Computed values

[MS1] AuTi3N [Pm-3m], under biaxial strain of +1% in the (001) plane: mean atomic volume = 14.1 Å³/atom
[PET-OMAD-S (machine-learned potential)] Al6CuTi [Cmmm]: mean atomic volume = 15.5 Å³/atom
[AM05] HfSr2S4 [I4/mmm]: mean atomic volume = 25.4 Å³/atom
[r²SCAN] Pt3Se8 [R-3]: mean atomic volume = 21.0 Å³/atom
[HSE06] In3Co2Ti3 [P-62m]: mean atomic volume = 16.2 Å³/atom
[r²SCAN] GaPt [P63/mmc]: mean atomic volume = 16.9 Å³/atom
[HSE06] Al2IrRu3Ti2 [I-4m2]: mean atomic volume = 13.7 Å³/atom
[r²SCAN] AlAg2MgBa [Imm2] (remark: doubtful: it relaxed to a cell whose proportions differ from the given one's by over 8%): mean atomic volume = 25.4 Å³/atom
[rVV10] Zr2NbS3Te3 [Cm]: mean atomic volume = 26.2 Å³/atom
[r2SCAN+SOC] ordered PbS0.2Se0.6Te0.2 [I4mm]: mean atomic volume = 30.4 Å³/atom
[r²SCAN] ordered SnS0.2Se0.6Te0.2 [R3m], ε_[0001] = +0.75%, uniaxial: mean atomic volume = 28.3 Å³/atom
[PBEsol+D3(BJ)] InAl2NAs2 [P3m1], +1.5% biaxial strain in the (0001) plane: mean atomic volume = 20.0 Å³/atom